A neutral Se vacancy (VSe) (next to 2 Mo and 1 Nb) in MoWNb$_2$Se$_8$ (space group Pmm2, no. 25) (24-atom host supercell, chemical potentials taken from the elemental phases) was studied in r2SCAN+D3(BJ) (remark: doubtful: the cells may differ in a second way, such as a distortion that only some of them made, so their differences needn't come from the stated change), where its formation enthalpy equals 3.07 eV. Within GGA-PBEsol, SnSi$_3$O$_8$ (space group P2, no. 3) is found to have a directionally averaged hole effective mass (harmonic mean) of 1.297 m_e, a Voigt–Reuss–Hill shear modulus of 151.8 GPa, a VRH Young's modulus of 384.0 GPa, a highest Gamma-point phonon wavenumber of the calculated cell of 864.3 cm-1, a Poisson's ratio from the Hill-averaged bulk and shear moduli of 0.265 and a longitudinal sound velocity v$_l$ (polycrystalline) of 9.501 km s⁻¹. Within GGA-PBE, the (11$\bar{2}$0) surface plane of Ge$_2$SbAuTe$_5$ (space group P3m1, no. 156) (4.2 Å thick film) is found to have an average nearest-neighbor distance ⟨d$_{NN}$⟩ of 2.722 Å, a separation of the film's two opposite outermost atomic planes of 2.308 Å and a min. internuclear distance of 2.674 Å. Within HSE06@PBE, TlAgTe (space group Pnma, no. 62) is found to have a computed energy band gap of 1.13 eV.